PET-MAD-S 1.6 (machine-learned potential) predicts that TiNbRh6Tl4 (Cmmm, orthorhombic) has an E_form of -0.25 eV/atom.